Calculated properties

## V7CH3Se14 [P3]
r2SCAN+rVV10 results
E_f: -0.71 eV atom⁻¹

## Y3Si2 [R-3]
DFT (r2SCAN) results
density ρ: 4.26 g/cm3
E_compound − E_competing phases: 57 meV atom⁻¹
cohesive energy of the solid: 5.09 eV atom⁻¹
density of states at the Fermi level: 0.57 per eV per atom

## SbTe3 (10-10) [P-3m1]
r2SCAN+rVV10 results
specific surface energy: 0.34 J/m^2

## Ca2Si3O8 [P2_1/c]
HSEsol results
calculated minimum direct band gap: 6.25 eV
density ρ: 2.76 g/cm3
E_compound − E_competing phases: 70 meV atom⁻¹

## Ba7Cu8HgSi16O48 [P1]
hybrid DFT (HSE06) results
remark: the magnetic order is undecided
net magnetization: 0.00 Bohr magnetons per atom

## ZnCN2 (116) [I-42d]
DFT (r2SCAN) results
specific surface energy: 0.54 J/m^2

## AgCu2TaTe2S2 [I-4m2]
DFT (r2SCAN) results
calculated minimum direct band gap: 1.74 eV

## Sr3WN4 [P-42_1c]
G0W0 with spin-orbit coupling results
calculated bandgap: 3.47 eV

## Sc2(CO3)3 [R32]
DFT (r2SCAN) results
modulus of rigidity (G): 26 GPa
Young's modulus E: 64 GPa

## IrSiAs (011) [Pmn2_1]
DFT (r2SCAN) results
specific surface energy: 1.68 J/m^2

## GaOCl [Pca21]
HSE06+D3 results
atomic volume: 19.6 Å³/atom

## Na3Ge3TaSi2O14 [P321]
derived from HSE06, and from the study of self-trapping (r2SCAN, with the carrier's self-interaction removed) results
calculated E_g − STH level depth: 1.52 eV